Calculated properties

B2GP-PLYP-D3(BJ)//ωB97X-D3(BJ) run on gaseous RuMeF3, name: trifluoro(methyl)ruthenium (remark: not checked against measurements; a ground state's spin is unsure) finished: vertical ionization potential = 10.12 eV, vertical EA = 2.11 eV, EA_adiab = 3.16 eV
HSE06 run on Al2O3/Al0.25Ga0.75N(0001) interface with a nearby nitrogen vacancy, z = 4.0 Å into the Al0.25Ga0.75N from interface 1, Al0.25Ga0.75N Ga face (0001) against Al2O3, coordinated by 2 Al and 2 Ga (remark: one site in one model; this method missed its lab check) finished: ΔQ (+3/+1) = 7.1 amu^½ Å
HSE06 on r2SCAN geometries run on non-crystalline In–Ga–Zn oxide with [In]:[Ga]:[Zn] = 1:1:4, O atom (bonded to 1 Ga and 3 Zn; 3.97 Å from the defect) at interstitial H (charge +1; as a hydroxyl; nearest metals Zn at 2.3 Å, Zn at 2.4 Å, Zn at 2.4 Å, In at 2.5 Å and Zn at 2.6 Å) (remark: such values missed their lab check; a learned potential made the glass; includes a lasting rearrangement of the glass) finished: ¹⁷O C_Q = 2.21 MHz
r2SCAN+rVV10 run on wurtzite GaN alloyed with Zn and Ti at 8.33% and 8.33% of the cation sites, respectively, zero stress, single Ga40Zn4Ti4N48 SQS, homogeneous polarization switching via the nonpolar h-BN-like phase (remark: not checked against measurements) finished: energy barrier to polarisation reversal, ΔEb = 373.6 meV per formula unit, energy difference between the reversed and initial states at fixed dopant positions = 1.7 meV per formula unit, ½ΔP on switching, c-axis component = 131.8 μC cm⁻²
HSE06 run on GaN, gallium vacancy next to iron replacing gallium (V(Ga)–Fe(Ga)), charge -2, spin 3, about C1 symmetry, nucleus: Ga with 4 N at 1.92 to 1.96 Å, 5.54 Å from the atom with the most spin finished: ⁶⁹Ga quadrupole coupling constant = 14.1 MHz, asymmetry parameter η = 0.26, net spin within the atom's Voronoi cell = -0.005 electrons, s-orbital spin population in the atom's PAW sphere = -0.006 electrons, l = 1 component of the spin population in the atom's PAW sphere = -0.011 electrons, d-projected spin magnetization within the atom's PAW sphere = 0.009 electrons
RPBE//rev-vdW-DF2 run on MoCp(CO)2(NO) adsorbed on Mo(110) precovered with 4.6 H per nm², 1.75 nm² surface supercell (remark: the same calculation in rev-vdW-DF2 missed its lab check on clean surfaces) finished: adsorption energy ΔE_ads (exothermic negative) = -3.42 eV
rev-vdW-DF2 run on decomposition of surface-bound CHCHC(CHC)CHC to surface-bound CCHC(CHC)CHC and hydrogen adatom on Co(0001) (remark: this method missed its lab check) finished: activation barrier relative to the adsorbed reactant = 0.52 eV
HSE06 run on N on O's site near the interface of amorphous Al2O3 on bixbyite In2O3(001), 7.2 Å into the bixbyite In2O3 from interface 1 (remark: one site in one model; a metastable level; this method missed its lab check) finished: thermodynamic charge transition level ε(+2/+1) above the valence-band maximum of bixbyite In2O3 = 1.72 eV, thermodynamic charge transition level ε(+1/0) above the valence-band maximum of bixbyite In2O3 = 1.45 eV
scalar-relativistic MP2 run on pair of neutral Ni and Nb atoms in vacuum, most stable electronic state found, E = 0 for the dissociated atoms (remark: not checked against measurements; less sure, as one determinant describes the pair poorly) finished: energy relative to the separated atoms at R = 0.8 Å = 300.9 eV, energy relative to the separated atoms at R = 0.9 Å = 174.7 eV, energy relative to the separated atoms at R = 1 Å = 103.6 eV
r2SCAN+rVV10 run on 2-atom Al cluster on Ru(0001), with a full layer of H in fcc hollows, unreacted adsorbed state (remark: this method missed its lab check; rests on an intact structure that is metastable against reacting with the surface) finished: energy of the heaped or upright form less the flat-lying form = 1.74 eV
HSE06 run on beta-Si3N4 (space group P63/m, no. 176), carbon replacing silicon next to boron replacing silicon (C(Si)–B(Si)), charge q = +1, electron spin 1, symmetry ≈ Cs (remark: such values missed their lab check; not corrected for spin contamination) finished: DSS = 41427 MHz, magnitude of the zero-field splitting parameter E (spin-spin contribution only) = 190 MHz
a collision-limit estimate on ωB97M(2)//PBE0-D3(BJ) with Lindemann falloff run on the gas-phase reaction CHICO → CHI + CO (remark: not checked against measurements; a ground state's spin is unsure) finished: log10 of the upper-bound rate coefficient in s⁻¹ (300 °C, 100 Pa N2 buffer gas) = -11.7
ωB97M(2)//PBE0-D3(BJ) run on gas-phase reaction Mg(SMe)2 → Mg(SMe) + SMe (remark: not checked against measurements) finished: bond-breaking enthalpy at 298 K = 300.8 kJ mol⁻¹
rev-vdW-DF2 run on dissociation of adsorbed SiIN(CH3)2 into adsorbed SiN(CH3)2 and I on Si/Ti-terminated C54 TiSi2(131) (a < b < c setting) (remark: this method missed its lab check; a bond is so stretched that an adsorbate may be little more than its pieces; the barrier may be far too high, as the path may not begin at the reactant's lowest pose; the path may not begin at the reactant's pose; the saddle is mainly another motion than the bond's breaking) finished: activation barrier relative to the adsorbed reactant = 1.22 eV
PBEsol run on hydroxylated alpha-Al2O3 (0001) carrying 15.3 × 10¹⁴ bridging OH/cm², band of the O-H stretch of OH bonded to two Al (the higher in wavenumber of 2 such; 2 modes per cell) at the reacting site before the step O-H* + MoOCl4 → O-MoOCl3* + HCl, 1.4 nm² supercell (remark: not checked against measurements; rough, from few k-points) finished: infrared band strength per cell, summed over the two in-plane axes = 9.0 km/mol
r2SCAN with a full core hole run on indium gallium oxide (amorphous, 1 In per 1 Ga), O atom (of a hydroxyl; neighbours Ga at 1.94 Å (which has 5 O), In at 2.18 Å (6 O), In at 2.54 Å (6 O); H at 1.022 Å; 1.02 Å from the defect) at interstitial H (charge +1; as a hydroxyl; nearest metals Ga at 2.4 Å, Ga at 2.5 Å, In at 2.5 Å, In at 2.6 Å and Ga at 3.1 Å), convolved with a 1 eV broadening function, energies calibrated on the observed peak of ZnO (remark: not checked against measurements; a learned potential made the glass) finished: maximum cross-section σ_max of the 1st of 2 O K-edge absorption peaks = 0.96 Mb, cross section at the 2nd of 2 maxima in the O K-edge NEXAFS = 1.27 Mb
ωB97M-V//ωB97X-D3(BJ) run on gas-phase ligand-exchange reaction Pt(CH3)2(CO)2 + BH3 → PtH(CH3)(CO)2 + BH2CH3 (remark: not checked against measurements) finished: ΔH of reaction at 298 K = -59.6 kJ mol⁻¹, ΔrG(100 °C, 1 bar) = -69.6 kJ mol⁻¹, ΔrG(200 °C, 1 bar) = -72.5 kJ mol⁻¹, ΔrG(300 °C, 1 bar) = -75.4 kJ mol⁻¹, ΔrG(400 °C, 1 bar) = -78.4 kJ mol⁻¹
HSE06 on r2SCAN geometries run on 3C-SiC (space group F-43m) doped with 3.0×10²¹ cm⁻³ As occupying 6.25% of the Si sites, without spin-orbit coupling, periodic arrangement of neutral dopant atoms, undoped bulk r2SCAN cell dimensions (remark: not checked against measurements) finished: EF relative to the CB edge = 0.981 eV
ωB97M-V//r2SCAN+rVV10 run on SrF2(111), reaction Sr* + 2 F* + Al(CH3)3(g) → Sr vacancy + SrF(CH3)(g) + AlF(CH3)2(g) at a top Sr atom (originally bonded to 7 F), 1.29 nm² cell (remark: r2SCAN+rVV10 missed its lab check on which materials etch) finished: overall energy of reaction per atom etched = 7.48 eV
r2SCAN run on threefold-coordinated Si atom bonded to one Ge, one O and one Si near the interface of SiO2 with Si0.5Ge0.5(001) pseudomorphically strained to Si, 0.7 Å into the Si0.5Ge0.5 from interface 2, total charge 0, reaction: Si• + H2O → Si-OH + H (remark: one path at one site in one model; the released atom ends up bonded, not free; only H's modes are counted, with one too many at the saddle; not checked against measurements) finished: zero-point energy of the transition state minus that of the reactant state, with hydrogen = -0.003 eV, zero-point energy of the transition state minus that of the reactant state, with deuterium = -0.002 eV, change in reverse barrier height due to zero-point energy, H case = 0.129 eV, change in reverse barrier height due to zero-point energy, D case = 0.091 eV, zero-point energy correction to the reaction energy, with hydrogen = -0.132 eV, ΔZPE of reaction for D = -0.093 eV
ωB97M-V//ωB97X-D3(BJ) run on gas-phase dissociative ionization e⁻ + MePO3H2 → CH3PO2OH⁺ (rearranged) + H + 2 e⁻, parent molecule: methylphosphonic acid (remark: not checked against measurements) finished: thermodynamic threshold energy at 0 K = 12.57 eV
r2SCAN+rVV10 run on hydrogenated amorphous silicon carbide (a-SiC:H, 42 at.% H, Si40C44H60 cell), reaction Si-H + HCl → Si-Cl + H2 of one molecule with one Si-H bond, evaluated at one typical 1.48 Å bond, with the attacked Si centre forming one Si–H bond (1.48 Å) and three Si–C bonds (1.92, 1.93, 2.03 Å), and the displaced H linked to 1 Si (remark: this method missed its lab check on reaction energies; the glass is a bond-switching model) finished: reaction energy (relative to the gas-phase molecule and pristine glass, by-product in the gas phase, negative if exothermic) = -0.14 eV
ωB97M-V//ωB97X-D3(BJ) run on the gas-phase ion-pair formation e⁻ + PdCp(OH) → Pd(OH)⁻ + Cp⁺ + e⁻ (remark: not checked against measurements; a ground state's spin is unsure) finished: thermodynamic threshold energy at 0 K = 9.18 eV
r2SCAN + Boltzmann transport with a constant mean free path run on ZrNiAl (space group P-62m, no. 189), DFT-r2SCAN optimised crystal structure (remark: not checked against measurements) finished: transverse orbital magnetoresistance Δρ/ρ at Bλ = 100 T nm (averaged over three axes) = 0.84 %, transverse orbital magnetoresistance Δρ/ρ at Bλ = 1000 T nm (averaged over three axes) = 27 %, longitudinal orbital magnetoresistance Δρ/ρ at Bℓ = 100 T nm, averaged over three axes = 0.34 %, longitudinal orbital magnetoresistance Δρ/ρ at Bℓ = 1000 T nm, averaged over three axes = 14 %